Simulation summary

[LAK] oxygen vacancy in Pt(111)/amorphous HfO2/Pt(111) capacitor stack, 2.1 Å from the electrode's outer plane at interface 1, at a site bonded to 2 Hf + 1 Pt, 9.9×10¹³ per cm² (remark: one site in one model; run without spin): defect-induced gain in Bader electrons of the electrode = 0.97
[LAK] N on O's site in a stack of amorphous ZrO2 between TiN(001) electrodes, 2.1 Å from the electrode's outer plane at interface 1, at a site bonded to 1 Ti + 3 Zr, 8.6×10¹³ per cm² (remark: one site in one model; includes another atom's leaving its site): defect-induced gain in Bader electrons of the electrode = 0.31, Bader charge on N = -1.74 e
[r2SCAN] interstitial N in a stack of amorphous HfO2 between TiN(001) electrodes with 5.2 extra O per nm², 1.2 Å from the electrode's outer plane at interface 1, 8.6×10¹³ per cm² (remark: one site in one model; includes another atom's leaving its site): defect-induced gain in Bader electrons of the electrode = -1.26, length of the N atom's shortest bond, to N = 1.38 Å, Bader charge on N = -0.92 e
[HSE06] Al replacing Hf in the TaN(001) / a-HfO2 / TaN(001) stack with 4.8 O atoms per nm² in excess, 2.7 Å from the electrode's outer plane at interface 1, at a site bonded to 1 N + 6 O, 8.0×10¹³ per cm² (remark: one site in one model): defect-induced gain in Bader electrons of the electrode = -0.41, Bader charge on Al = 2.56 e
[HSE06] an O vacancy in a stack of orthorhombic Hf0.5Zr0.5O2 between W(001) electrodes with 6.0 more O per nm², 1.4 Å from the electrode's outer plane at interface 2, at a site bonded to 1 Hf + 2 W, 7.5×10¹³ per cm² (remark: one site in one model; the defect moves or rebonds away from this site; includes another atom's leaving its site): defect-induced gain in Bader electrons of the electrode = 0.88
[HSE06] interstitial O in a stack of orthorhombic Hf0.5Zr0.5O2 between TiN(111) electrodes with 5.6 more O per nm², 1.5 Å from the electrode's outer plane at interface 2, 6.3×10¹³ per cm² (remark: one site in one model; the defect moves or rebonds away from this site; run without spin): defect-induced gain in Bader electrons of the electrode = -0.67, Bader charge on O = -1.38 e
[r2SCAN] interstitial H in a stack of monoclinic HfO2(010) between W(110) electrodes with 5.6 more O per nm², 1.3 Å from the electrode's outer plane at interface 1, 9.4×10¹³ per cm² (remark: one site in one model): defect-induced gain in Bader electrons of the electrode = -0.48, nearest-neighbor distance of the H atom, to W = 1.9 angstrom, Bader charge on H = -0.51 e
[HSE06] interstitial O in a stack of amorphous Al2O3 between TiN(001) electrodes, 1.9 Å from the electrode's outer plane at interface 1, 8.6×10¹³ per cm² (remark: one site in one model; the defect moves or rebonds away from this site): defect-induced gain in Bader electrons of the electrode = -1.26, Bader charge on O = -1.57 e
[r2SCAN] an O vacancy in a stack of amorphous Ta2O5 between TiN(001) electrodes, 3.9 Å from the electrode's outer plane at interface 1, in the amorphous Ta2O5, at a site bonded to 2 Ta, 8.6×10¹³ per cm² (remark: one site in one model): defect-induced gain in Bader electrons of the electrode = 0.02, shortest Ta-Ta distance across the vacancy = 3.09 angstrom
[LAK] Si replacing Al in the TaN(001) / a-Al2O3 / TaN(001) stack with 4.8 O atoms per nm² in excess, 2.9 Å from the electrode's outer plane at interface 1, at a site bonded to 4 O, 8.0×10¹³ per cm² (remark: one site in one model): defect-induced gain in Bader electrons of the electrode = 0.42, Bader charge on Si = 3.33 e
[PBEsol] oxygen vacancy in Ru(0001)/amorphous Al2O3/Ru(0001) capacitor stack, 2.1 Å from the electrode's outer plane at interface 1, at a site bonded to 2 Al + 1 Ru, 10.5×10¹³ per cm² (remark: one site in one model): defect-induced gain in Bader electrons of the electrode = 1.06
[HSE06] vacancy on an O site in a stack of m-HfO2(001) with TaC(001) electrodes on both sides, 2.1 Å from the electrode's outer plane at interface 1, at a site bonded to 2 Hf + 1 Ta, 7.5×10¹³ per cm² (remark: one site in one model; includes another atom's leaving its site): defect-induced gain in Bader electrons of the electrode = 0.66
[LAK] interstitial F in a stack of monoclinic HfO2(001) between Ti3AlC(001) electrodes, 2.0 Å from the electrode's outer plane at interface 1, 7.5×10¹³ per cm² (remark: one site in one model): defect-induced gain in Bader electrons of the electrode = -0.55, Bader charge on F = -0.92 e
[r2SCAN] Nb on Hf's site in a stack of amorphous HfO2 between Ru(0001) electrodes, 2.5 Å from the electrode's outer plane at interface 1, at a site bonded to 5 O + 3 Ru, 10.5×10¹³ per cm² (remark: one site in one model): defect-induced gain in Bader electrons of the electrode = 0.00, nearest-neighbor distance of the Nb atom, to O = 1.95 angstrom, Bader charge on Nb = 2.29 e
[HSE06] O_i in the Ru(0001)/a-SiO2/Ru(0001) stack with 1.1 excess O per nm², 1.1 Å from the electrode's outer plane at interface 2, 10.5×10¹³ per cm² (remark: one site in one model; run without spin): defect-induced gain in Bader electrons of the electrode = -0.87, Bader charge on O = -0.92 e
[LAK] O_i in the W(110)/a-Al2O3/W(110) stack with 6.2 excess O per nm², 8.6 Å from the electrode's outer plane at interface 1, in the amorphous Al2O3, 8.8×10¹³ per cm² (remark: one site in one model; unstable Bader basins): defect-induced gain in Bader electrons of the electrode = -1.00, Bader charge on O = -1.71 e
[HSE06] B_i in an amorphous-Al2O3 stack bounded by Mo(110) electrodes, with 6.2 more O atoms per nm², 1.2 Å from the electrode's outer plane at interface 1, 8.9×10¹³ per cm² (remark: one site in one model): defect-induced gain in Bader electrons of the electrode = 0.30, Bader charge on B = 0.38 e
[HSE06] C on O's site in a stack of amorphous HfO2 and amorphous SiO2 between TiN(001) electrodes with 1.7 more O per nm², 2.1 Å from the electrode's outer plane at interface 1 (with the amorphous HfO2), at a site bonded to 2 Hf + 1 Ti, 8.6×10¹³ per cm² (remark: one site in one model): defect-induced gain in Bader electrons of the electrode = -0.62, Bader charge on C = -1.68 e